According to transition-state theory on r²SCAN+rVV10, the reaction [C5H4N]* + Ru(PhEt)(Et-chd) → [C5H4N]Ru(PhEt)* + Et-chd (Ru(PhEt)(Et-chd) = (1-ethyl-1,4-cyclohexadiene)(ethylbenzene)ruthenium) at a full inhibitor layer of pyridine (bound by pyridine → C5H4N* + ½ H2; 4.7 per nm²), less one molecule per cell, on clean (111) surface of copper (supercell area 1.48 nm², p_gas = 10 Pa) (remark: not checked against measurements; from a constrained structure, not a true saddle; with estimated vibrations) has a Arrhenius activation energy of the reaction from the adsorbed state (250 °C) of 2.74 eV, a log10 of the prefactor of the reaction from the adsorbed state in s⁻¹ (250 °C) of 15.9, a log10 of the rate constant of the reaction from the adsorbed state in s⁻¹ (250 °C) of -10.6 and a log10 of the reaction probability per collision (250 °C) of -21.7.

According to transition-state theory on optB88-vdW//r²SCAN+rVV10, the reaction [C2H5O]* + Hf(NMe2)4 → NMe2* + [C2H5O]Hf(NMe2)3 (Hf(NMe2)4 = tetrakis(dimethylamido)hafnium) at a full inhibitor layer of ethanol (bound by EtOH + OH* → C2H5O* + H2O; 5.7 per nm²), less one molecule per cell, on wurtzite-type CoO(0001) surface with a bridging OH coverage of 5.7 nm⁻² (model of the native oxide of Co) (supercell area 1.40 nm², p_gas = 10 Pa) (remark: not checked against measurements; from a constrained structure, not a true saddle; this method nearly closes the oxide's gap; with estimated vibrations) has a Arrhenius activation energy of the reaction from the adsorbed state (250 °C) of 1.18 eV, a log10 of the rate constant of the reaction from the adsorbed state in s⁻¹ (250 °C) of -1.5 and a log10 of the reaction probability per collision (250 °C) of -13.5.

According to transition-state theory on r²SCAN+rVV10, the reaction Ru(EtCp)2 → Ru(EtCp)* + EtCp* (Ru(EtCp)2 = bis(ethylcyclopentadienyl)ruthenium) at a full inhibitor layer of aniline (bound by aniline → aniline*; 1.3 per nm²) on bare Ir(111) (1.59 nm² cell, gas at 10 Pa) (remark: not checked against measurements; from a constrained structure, not a true saddle; the top may be a constrained point on the way into the layer; with estimated vibrations) has a Arrhenius activation energy of the reaction from the adsorbed state (250 °C) of 0.64 eV, a log10 of the prefactor of the reaction from the adsorbed state in s⁻¹ (250 °C) of 12.7, a log10 of the rate constant of the reaction from the adsorbed state in s⁻¹ (250 °C) of 6.5, a log10 of the reverse rate constant in s⁻¹ (250 °C) of -0.9 and a log10 of the forward rate per site in s⁻¹, ignoring the reverse reaction (250 °C) of 4.0.

According to transition-state theory on r²SCAN+rVV10, the reaction C8H18O3P* + H2O → OctPO3H2 + OH* at a full inhibitor layer of octylphosphonic acid (bound by OctPO3H2 + NH2* → PC8H18O3* + NH3; 4.3 per nm²) on a-Si3N4 with 4.3 NH2/nm² and 4.3 NH/nm² (supercell area 1.16 nm², p_gas = 10 Pa) (remark: this method missed its lab check on layers' densities and losses; its edge-sharing tetrahedra may be unusually reactive; one patch of a glass that a learned potential made; the slab has a lower form) has a Arrhenius activation energy of the reaction from the adsorbed state (250 °C) of 1.18 eV, a log10 of the prefactor of the reaction from the adsorbed state in s⁻¹ (250 °C) of 13.3, a log10 of the rate constant of the reaction from the adsorbed state in s⁻¹ (250 °C) of 1.9, a log10 of the reverse rate constant in s⁻¹ (250 °C) of 3.4, a Arrhenius activation energy of desorption of the gaseous product (250 °C) of 1.93 eV and a log10 of the prefactor of desorption of the gaseous product in s⁻¹ (250 °C) of 21.9.

At the transition-state theory on r²SCAN+rVV10 level, the reaction C5H4N* + H2O → pyridine + OH* at a full inhibitor layer of pyridine (bound by pyridine → C5H4N* + H*; 3.8 per nm²) on bare TiSi2 (C54) (001) (supercell area 1.57 nm², p_gas = 10 Pa) (remark: this method missed its lab check on layers' densities and losses; the slab has a lower form) shows a Arrhenius activation energy of the reaction from the adsorbed state (250 °C) of 0.68 eV, a log10 of the prefactor of the reaction from the adsorbed state in s⁻¹ (250 °C) of 13.4, a log10 of the rate constant of the reaction from the adsorbed state in s⁻¹ (250 °C) of 6.8 and a log10 of the reaction probability per collision (250 °C) of -6.2.

According to transition-state theory on rev-vdW-DF2//r²SCAN+rVV10, the reaction MoO2Br2 → MoO2Br* + Br* at a full inhibitor layer of acetylacetone (enol) (bound by Hacac → C5H7O2* + ½ H2; 3.4 per nm²), less one molecule per cell, on bare TiN(100) (1.78 nm² cell, gas at 10 Pa) (remark: not checked against measurements; from a constrained structure, not a true saddle; the adsorbed precursor is ionized, so this holds only at about one per cell; the top may be a constrained point on the way into the layer; with estimated vibrations) has a Arrhenius activation energy of the reaction from the adsorbed state (400 °C) of 0.22 eV and a log10 of the rate constant of the reaction from the adsorbed state in s⁻¹ (400 °C) of 9.8.

According to transition-state theory on optB88-vdW//r²SCAN+rVV10, the reaction [C4H9S]* + MoCl5 → Cl* + [C4H9S]MoCl4 at a full inhibitor layer of butanethiol (bound by BuSH → C4H9S* + ½ H2; 6.1 per nm²) on bare W(110) (1.48 nm² cell, gas at 10 Pa) (remark: not checked against measurements; each molecule is taken to wait as the bound ion; from a constrained structure, not a true saddle; the adsorbed precursor is ionized, so this holds only at about one per cell; the top may be a constrained point on the way into the layer; with estimated vibrations) has a Arrhenius activation energy of the reaction from the adsorbed state (400 °C) of 3.48 eV and a log10 of the rate constant of the reaction from the adsorbed state in s⁻¹ (400 °C) of -14.3.

At the transition-state theory on rev-vdW-DF2//r²SCAN+rVV10 level, the reaction Mo(PhEt)(PhEt·H)* + H2 → MoH(PhEt)* + PhEt·H2 on a-TiO2/O-Mo(PhEt)(PhEt·H)* with 4.1 OH nm⁻², formed via O-H* + Mo(PhEt)2 → O-Mo(PhEt)(PhEt·H)* (supercell area 1.46 nm², p_gas = 10 Pa) (remark: not checked against measurements; a lower path may exist; one patch of a glass that a learned potential made; other bonds change too; the precursor's own reaction is doubtful) shows a Arrhenius activation energy of the reaction from the adsorbed state (250 °C) of 0.82 eV, a log10 of the rate constant of the reaction from the adsorbed state in s⁻¹ (250 °C) of 2.9 and a log10 of the reaction probability per collision (250 °C) of -10.1.

According to transition-state theory on r²SCAN+rVV10, the reaction Ge-H* + MoO2Cl2 → Ge-Cl* + MoHO2Cl on Ge(100)-(2×1), with one H on each dimer atom (1.28 nm² cell, gas at 10 Pa) (remark: this method missed its lab check on sticking probabilities) has a Arrhenius activation energy of the reaction from the adsorbed state (250 °C) of 0.87 eV, a log10 of the prefactor of the reaction from the adsorbed state in s⁻¹ (250 °C) of 12.2, a log10 of the rate constant of the reaction from the adsorbed state in s⁻¹ (250 °C) of 3.8, a log10 of the reverse rate constant in s⁻¹ (250 °C) of 10.1 and a log10 of the reaction probability per collision (250 °C) of -9.1.

According to transition-state theory on optB88-vdW//r²SCAN+rVV10, the reaction CoCp(CO)2 → Co(C5H5)(CO)* + CO* (CoCp(CO)2 = dicarbonyl(cyclopentadienyl)cobalt) at a full inhibitor layer of aniline (bound by aniline → C6H6N* + ½ H2; 2.0 per nm²) on clean (0001) surface of cobalt (supercell area 1.47 nm², p_gas = 10 Pa) (remark: not checked against measurements; from a constrained structure, not a true saddle; the inhibitors move aside, over an unknown barrier; the top may be a constrained point on the way into the layer; with estimated vibrations) has a Arrhenius activation energy of the reaction from the adsorbed state (250 °C) of 0.56 eV, a log10 of the rate constant of the reaction from the adsorbed state in s⁻¹ (250 °C) of 6.7, a log10 of the reverse rate constant in s⁻¹ (250 °C) of -11.2 and a log10 of the reaction probability per collision (250 °C) of -2.6.

According to transition-state theory on rev-vdW-DF2//r²SCAN+rVV10, the reaction C6H11O* + H2O → C6H12O + OH* at a full inhibitor layer of 3-hexyne (bound by hexyne + H* → C6H11*; 2.7 per nm²) on amorphous WO3 with 4.1 OH/nm² (model of the native oxide on W) (supercell area 1.46 nm², p_gas = 10 Pa) (remark: r2SCAN+rVV10 missed its lab check on layers' densities and losses; one patch of a glass that a learned potential made) has a Arrhenius activation energy of the reaction from the adsorbed state (250 °C) of 1.43 eV, a log10 of the rate constant of the reaction from the adsorbed state in s⁻¹ (250 °C) of -2.7, a log10 of the reverse rate constant in s⁻¹ (250 °C) of 2.5 and a log10 of the reaction probability per collision (250 °C) of -15.4.

According to transition-state theory on rev-vdW-DF2//r²SCAN+rVV10, the reaction [C4H10O3Si]H* + Hf(NMe2)4 → [C4H10O3Si]Hf(NMe2)3* + HNMe2 (Hf(NMe2)4 = tetrakis(dimethylamido)hafnium) at a full inhibitor layer of butyltrihydroxysilane (bound by Si(nBu)(OH)3 + OH* → SiC4H11O3* + H2O; 4.2 per nm²) on amorphous HfO2 with 6.7 OH/nm² (supercell area 1.19 nm², p_gas = 10 Pa) (remark: not checked against measurements; one patch of a glass that a learned potential made; the reference layer relaxed to a lower form; with estimated vibrations) has a Arrhenius activation energy of the reaction from the adsorbed state (250 °C) of 0.45 eV, a log10 of the rate constant of the reaction from the adsorbed state in s⁻¹ (250 °C) of 5.0, a log10 of the reverse rate constant in s⁻¹ (250 °C) of 7.1 and a log10 of the reaction probability per collision (250 °C) of -8.7.

At the transition-state theory on HSE06-D3(BJ)//r²SCAN+rVV10 level, the reaction O-H* + Cu(dmap)2 → O-Cu(dmap)* + Hdmap (Cu(dmap)2 = bis(1-dimethylamino-2-propoxo)copper) at a full inhibitor layer of (dimethylamino)trimethylsilane (bound by SiMe3(NMe2) + H* → SiC3H9* + C2H7N; 2.8 per nm²), less one molecule per cell, on amorphous SiO2 with 4.1 OH per nm² (1.45 nm² cell, gas at 10 Pa) (remark: not checked against measurements; an unconfirmed saddle; one patch of a glass that a learned potential made; the slab has a lower form; with estimated vibrations) shows a Arrhenius activation energy of the reaction from the adsorbed state (250 °C) of 0.92 eV, a log10 of the rate constant of the reaction from the adsorbed state in s⁻¹ (250 °C) of 3.0 and a log10 of the reaction probability per collision (250 °C) of -6.3.

At the transition-state theory on optB88-vdW//r²SCAN+rVV10 level, the reaction C5H7O2* + H2O → Hacac + OH* at a full inhibitor layer of acetylacetone (enol) (bound by Hacac + OH* → C5H7O2* + H2O; 2.5 per nm²) on OH-terminated disordered RuO2 layer on Ru(0001) at 3.8 OH/nm², modelling native ruthenium oxide (supercell area 1.57 nm², p_gas = 10 Pa) (remark: r2SCAN+rVV10 missed its lab check on layers' densities and losses; a higher saddle may lie on the way; an unconfirmed saddle; its electronic state is in doubt; one patch of a glass that a learned potential made; the saddle covers only an earlier part of the step) shows a Arrhenius activation energy of the reaction from the adsorbed state (250 °C) of 1.12 eV, a log10 of the rate constant of the reaction from the adsorbed state in s⁻¹ (250 °C) of 2.8 and a log10 of the reaction probability per collision (250 °C) of -5.2.

At the transition-state theory on optB88-vdW//r²SCAN+rVV10 level, the reaction O-H* + MoF6 → O-MoF5* + HF (with that O pulled off the surface in the product's settled form) on hydroxylated wurtzite ZnO(0001) (5.6 bridging OH/nm²) (supercell area 1.08 nm², p_gas = 10 Pa) (remark: r2SCAN+rVV10 missed its lab check on sticking probabilities; includes a rearrangement of the surface; the polar slab has an unscreened field; the saddle may be that of another motion) shows a Arrhenius activation energy of the reaction from the adsorbed state (250 °C) of 0.92 eV and a log10 of the rate constant of the reaction from the adsorbed state in s⁻¹ (250 °C) of 6.9.

According to transition-state theory on rev-vdW-DF2//r²SCAN+rVV10, the reaction Mo(NMe2)3* + H2 → MoH(NMe2)2* + HNMe2 (with further changes of bonds) on hydroxylated monoclinic ZrO2(-111), with 4.5 bridging OH per nm², carrying the product of O-H* + Mo(NMe2)4 → O-Mo(NMe2)3* + HNMe2 (supercell area 1.33 nm², p_gas = 10 Pa) (remark: not checked against measurements; a barrierless path may exist; a bond of the adsorbed molecule is much longer than in the gas; includes a rearrangement of the surface; the precursor's own reaction is doubtful) has a Arrhenius activation energy of the reaction from the adsorbed state (250 °C) of 0.97 eV and a log10 of the rate constant of the reaction from the adsorbed state in s⁻¹ (250 °C) of 3.7.